Calculated properties

Ti$_{4}$C$_{2}$PSe [P-6m2] by MACE-MPA-0 (machine-learned potential) => single-crystal elastic constant C44 139.1 GPa, Poisson's ratio (Voigt–Reuss–Hill average) 0.226, polycrystalline longitudinal sound velocity 7.983 km s⁻¹, aggregate shear-wave velocity V$_{S}$ 4.748 km s⁻¹, elastic Debye temperature θ$_{D}$ 665.3 K
intermetallic Ta$_{5}$Cr$_{4}$ [I4/mmm] by PET-OMat-S (machine-learned potential) => single-crystal elastic constant C44 48.51 GPa, Poisson's ratio (Voigt–Reuss–Hill average) 0.369, polycrystalline longitudinal sound velocity 4.628 km s⁻¹, aggregate shear-wave velocity V$_{S}$ 2.109 km s⁻¹, elastic Debye temperature θ$_{D}$ 284.9 K
intermetallic Sc$_{2}$PdCu [P4/mmm] by PET-OMAD-S (machine-learned potential) => single-crystal elastic constant C44 52.42 GPa, Poisson's ratio (Voigt–Reuss–Hill average) 0.320, polycrystalline longitudinal sound velocity 4.951 km s⁻¹, aggregate shear-wave velocity V$_{S}$ 2.549 km s⁻¹, elastic Debye temperature θ$_{D}$ 330.8 K
intermetallic MnSn$_{2}$ [P4/mmm] by r2SCAN meta-GGA (remark: not the ground state; doubtful) => single-crystal elastic constant C44 15.40 GPa, Poisson's ratio (Voigt–Reuss–Hill average) 0.359, polycrystalline longitudinal sound velocity 3.265 km s⁻¹, aggregate shear-wave velocity V$_{S}$ 1.533 km s⁻¹, elastic Debye temperature θ$_{D}$ 178.2 K
Y4AuHg [P4/mmm], on the lattice of Y4AuZn by MACE-MPA-0 (machine-learned potential) => single-crystal elastic constant C44 34.23 GPa, Poisson's ratio (Voigt–Reuss–Hill average) 0.328, polycrystalline longitudinal sound velocity 3.418 km s⁻¹, aggregate shear-wave velocity V$_{S}$ 1.728 km s⁻¹, elastic Debye temperature θ$_{D}$ 192.4 K
intermetallic MgZrIrIn [F-43m] by DFT-LDA => single-crystal elastic constant C44 104.7 GPa, Poisson's ratio (Voigt–Reuss–Hill average) 0.336, polycrystalline longitudinal sound velocity 4.776 km s⁻¹, aggregate shear-wave velocity V$_{S}$ 2.372 km s⁻¹, elastic Debye temperature θ$_{D}$ 306.9 K
ytterbium platinum boride YbPt$_{3}$B$_{2}$ [P6/mmm] by GGA-PBEsol => single-crystal elastic constant C44 98.20 GPa, Poisson's ratio (Voigt–Reuss–Hill average) 0.283, polycrystalline longitudinal sound velocity 4.803 km s⁻¹, aggregate shear-wave velocity V$_{S}$ 2.640 km s⁻¹, elastic Debye temperature θ$_{D}$ 367.6 K
copper aluminum sulfide CuAlS$_{2}$ [P4$_{2}$/m], in the unit cell of CuAlSe$_{2}$ by PET-OMat-S (machine-learned potential) => single-crystal elastic constant C44 5.15 GPa, Poisson's ratio (Voigt–Reuss–Hill average) 0.037, polycrystalline longitudinal sound velocity 2.449 km s⁻¹, aggregate shear-wave velocity V$_{S}$ 1.698 km s⁻¹, elastic Debye temperature θ$_{D}$ 182.0 K
tetragonal Ca3NdPd4 [P4/mmm] by MACE-MPA-0 (machine-learned potential) => single-crystal elastic constant C44 23.46 GPa, Poisson's ratio (Voigt–Reuss–Hill average) 0.324, polycrystalline longitudinal sound velocity 3.722 km s⁻¹, aggregate shear-wave velocity V$_{S}$ 1.899 km s⁻¹, elastic Debye temperature θ$_{D}$ 224.3 K
Cd2ZnSe2Te [P3m1] by Stillinger-Weber (force field) => single-crystal elastic constant C44 26.56 GPa, Poisson's ratio (Voigt–Reuss–Hill average) 0.279, polycrystalline longitudinal sound velocity 4.004 km s⁻¹, aggregate shear-wave velocity V$_{S}$ 2.216 km s⁻¹, elastic Debye temperature θ$_{D}$ 242.2 K
silver tin phosphide Ag$_{2}$SnP$_{2}$ [P-3m1] by PET-MAD-S 1.6 (machine-learned potential) => single-crystal elastic constant C44 50.16 GPa, Poisson's ratio (Voigt–Reuss–Hill average) 0.392
gallium copper silver oxide Ga$_{2}$CuAgO$_{4}$ [P-6m2] by MACE-MPA-0 (machine-learned potential) => single-crystal elastic constant C44 26.17 GPa, Poisson's ratio (Voigt–Reuss–Hill average) 0.327